Simulation summary

monoclinic MoSSe (Cm), two-dimensional crystal, 1L nanosheet by r2SCAN+rVV10 → ionization energy 5.84 eV
Ga4Se3S (Cm), sheet, 1 layer by rVV10 (remark: doubtful) → ionization energy 5.96 eV